Calculated properties

r2SCAN meta-GGA gives Al substituting for Co at the Σ3 (112)[1-10] symmetric tilt grain boundary in fluorite CoSi2 (substituting on the most compressed Co site, one solute atom per 1.04 nm²) (remark: not checked against measurements) a ΔE$_{seg}$ from a substitutional site in bulk CoSi$_{2}$ (negative = attractive) of 0.43 eV.